DFT-r2SCAN gives triclinic Mg3Ru2O9 (space group P-1) a net magnetic moment μ of 0.00 Bohr magnetons per atom.
HSE06+D3 gives orthorhombic dirubidium monofluorophosphate (space group Pnma) a net magnetic moment μ of 0.00 Bohr magnetons per atom.
DFT-r2SCAN predicts that tetragonal Nb3S2 (space group I4/mmm) has a net magnetic moment μ of 0.00 Bohr magnetons per atom.
DFT-r2SCAN predicts that triclinic InMoO3 (space group P-1) has a net magnetic moment μ of 0.00 Bohr magnetons per atom.
DFT-r2SCAN predicts that Nb3C2 (space group Fddd) has a net magnetic moment μ of 0.00 Bohr magnetons per atom.
DFT-r2SCAN gives ThPd4 (space group Imma) a net magnetic moment μ of 0.00 Bohr magnetons per atom.
r2SCAN+rVV10 predicts that orthorhombic TlCaAsO4·6H2O (space group Pmn2_1) has a net magnetic moment μ of 0.00 Bohr magnetons per atom.
DFT-r2SCAN gives orthorhombic MnCo2In2 (space group Immm) a net magnetic moment μ of 0.00 Bohr magnetons per atom.